First-principles data

AgCuS (Pnma), hole-type charge carriers; r²SCAN with spin–orbit coupling (remark: The undoped crystal's own electrons and holes change the coefficient by 10 μV/K or more up to 10¹⁸ per cm³ at 600 K and up to 10¹⁹ at 900 K, and the second set's often at heavier doping and lower temperature too. Those values, of which some even have their sign reversed, hang on the gap, and on giving electrons and holes the same relaxation time. r2SCAN usually makes a gap too narrow. HSE06 gives these bands a gap of 1.23 eV); thermopower S with 1e+18 carriers/cm³ at room temperature: 513 μV/K; thermopower S with 1e+19 carriers/cm³ at room temperature: 318 μV/K; thermopower S with 1e+20 carriers/cm³ at room temperature: 148 μV/K; thermopower S with 1e+21 carriers/cm³ at room temperature: 65 μV/K
ordered Ba0.5Sr1.5CaMoO6 (R3m), electron transport; HSE06 with spin–orbit coupling; thermopower S with 1e+18 carriers/cm³ at room temperature: -613 μV/K; thermopower S with 1e+19 carriers/cm³ at room temperature: -416 μV/K; thermopower S with 1e+20 carriers/cm³ at room temperature: -226 μV/K; thermopower S with 1e+21 carriers/cm³ at room temperature: -82 μV/K
BDyPt3 (P4mm), hole-type charge carriers; HSE06; thermopower S with 1e+18 carriers/cm³ at room temperature: 2 μV/K; thermopower S with 1e+19 carriers/cm³ at room temperature: 2 μV/K; thermopower S with 1e+20 carriers/cm³ at room temperature: 2 μV/K; thermopower S with 1e+21 carriers/cm³ at room temperature: 3 μV/K
double perovskite La2O6TiZn, electron transport; HSE06 with spin–orbit coupling; thermopower S with 1e+18 carriers/cm³ at room temperature: -679 μV/K; thermopower S with 1e+19 carriers/cm³ at room temperature: -480 μV/K; thermopower S with 1e+20 carriers/cm³ at room temperature: -286 μV/K; thermopower S with 1e+21 carriers/cm³ at room temperature: -114 μV/K
kurgantaite (SrCaB5O9Cl·H2O), hole-type charge carriers; HSE06 with spin–orbit coupling; thermopower S with 1e+18 carriers/cm³ at room temperature: 702 μV/K; thermopower S with 1e+19 carriers/cm³ at room temperature: 504 μV/K; thermopower S with 1e+20 carriers/cm³ at room temperature: 307 μV/K; thermopower S with 1e+21 carriers/cm³ at room temperature: 120 μV/K
CFKO3Sr (P-6m2), electron transport; r²SCAN with spin–orbit coupling; thermopower S with 1e+18 carriers/cm³ at room temperature: -431 μV/K; thermopower S with 1e+19 carriers/cm³ at room temperature: -239 μV/K; thermopower S with 1e+20 carriers/cm³ at room temperature: -83 μV/K
β-CdO4U, electron transport; r²SCAN with spin–orbit coupling (remark: The electrons are so heavy that they may hop rather than move in bands, which the calculation assumes); thermopower S with 1e+18 carriers/cm³ at room temperature: -787 μV/K; thermopower S with 1e+19 carriers/cm³ at room temperature: -588 μV/K; thermopower S with 1e+20 carriers/cm³ at room temperature: -390 μV/K; thermopower S with 1e+21 carriers/cm³ at room temperature: -197 μV/K
N5Si3Y (P212121), hole-type charge carriers; r²SCAN with spin–orbit coupling (remark: The holes are so heavy that they may hop rather than move in bands, which the calculation assumes); thermopower S with 1e+18 carriers/cm³ at room temperature: 729 μV/K; thermopower S with 1e+19 carriers/cm³ at room temperature: 531 μV/K; thermopower S with 1e+20 carriers/cm³ at room temperature: 333 μV/K; thermopower S with 1e+21 carriers/cm³ at room temperature: 138 μV/K
rutile O2Pt (P42/mnm), electron transport; HSE06 with spin–orbit coupling; thermopower S with 1e+18 carriers/cm³ at room temperature: -366 μV/K; thermopower S with 1e+19 carriers/cm³ at room temperature: -178 μV/K; thermopower S with 1e+20 carriers/cm³ at room temperature: -50 μV/K; thermopower S with 1e+21 carriers/cm³ at room temperature: -76 μV/K
O2Sc2Te (I4/mmm), hole-type charge carriers; r²SCAN with spin–orbit coupling (remark: The undoped crystal's own electrons and holes change the coefficient by 10 μV/K or more up to 10¹⁹ per cm³ at 600 K and up to 10²⁰ at 900 K, and the second set's often at heavier doping and lower temperature too. Those values hang on the gap, and on giving electrons and holes the same relaxation time. r2SCAN usually makes a gap too narrow. HSE06 gives these bands a gap of 0.55 eV); thermopower S with 1e+18 carriers/cm³ at room temperature: 598 μV/K; thermopower S with 1e+19 carriers/cm³ at room temperature: 408 μV/K; thermopower S with 1e+20 carriers/cm³ at room temperature: 212 μV/K; thermopower S with 1e+21 carriers/cm³ at room temperature: 48 μV/K
ZnBeS2 (Pmn21), electrons; HSE06 with spin–orbit coupling; thermopower S with 1e+18 carriers/cm³ at room temperature: -390 μV/K; thermopower S with 1e+19 carriers/cm³ at room temperature: -203 μV/K; thermopower S with 1e+20 carriers/cm³ at room temperature: -90 μV/K; thermopower S with 1e+21 carriers/cm³ at room temperature: -27 μV/K
SnGeSi2 (I-42d), electrons; r²SCAN with spin–orbit coupling (remark: The undoped crystal's own electrons and holes change the coefficient by 10 μV/K or more up to 10¹⁹ per cm³ at 900 K, and the second set's often at heavier doping and lower temperature too. Those values hang on the gap, and on giving electrons and holes the same relaxation time. r2SCAN usually makes a gap too narrow. HSE06 gives these bands a gap of 0.97 eV); thermopower S with 1e+18 carriers/cm³ at room temperature: -444 μV/K; thermopower S with 1e+19 carriers/cm³ at room temperature: -257 μV/K; thermopower S with 1e+20 carriers/cm³ at room temperature: -125 μV/K; thermopower S with 1e+21 carriers/cm³ at room temperature: -51 μV/K
CuAlGeSe4 (I-4), holes; HSE06 with spin–orbit coupling; thermopower S with 1e+18 carriers/cm³ at room temperature: 524 μV/K; thermopower S with 1e+19 carriers/cm³ at room temperature: 335 μV/K; thermopower S with 1e+20 carriers/cm³ at room temperature: 187 μV/K; thermopower S with 1e+21 carriers/cm³ at room temperature: 79 μV/K
LaO6PtSb (P312), hole-type charge carriers; HSE06 with spin–orbit coupling (remark: The holes are so heavy that they may hop rather than move in bands, which the calculation assumes); thermopower S with 1e+18 carriers/cm³ at room temperature: 804 μV/K; thermopower S with 1e+19 carriers/cm³ at room temperature: 606 μV/K; thermopower S with 1e+20 carriers/cm³ at room temperature: 408 μV/K; thermopower S with 1e+21 carriers/cm³ at room temperature: 210 μV/K
BaO6TeZr (P-31c), hole-type charge carriers; r²SCAN with spin–orbit coupling; thermopower S with 1e+18 carriers/cm³ at room temperature: 692 μV/K; thermopower S with 1e+19 carriers/cm³ at room temperature: 494 μV/K; thermopower S with 1e+20 carriers/cm³ at room temperature: 300 μV/K; thermopower S with 1e+21 carriers/cm³ at room temperature: 120 μV/K
As2CaO8Sr2 (R-3m), hole-type charge carriers; HSE06 with spin–orbit coupling; thermopower S with 1e+18 carriers/cm³ at room temperature: 716 μV/K; thermopower S with 1e+19 carriers/cm³ at room temperature: 518 μV/K; thermopower S with 1e+20 carriers/cm³ at room temperature: 323 μV/K; thermopower S with 1e+21 carriers/cm³ at room temperature: 147 μV/K